Calculated properties

Q: What does HSE06 give for ScAsS (space group Pnma)?
A: The calculated band gap is 0.47 eV.